r2SCAN+rVV10 predicts that the magnesium indium gallium telluride MgInGaTe4 (I-4, no. 82) has a shear modulus of 16 GPa and a Young's modulus of 42 GPa.